Simulation summary

Calculations on Cd substituting for Cu in Sc4AgCu2Zn in R-3m (1 in 8) with r2SCAN yield a substitutional energy of -0.07 eV.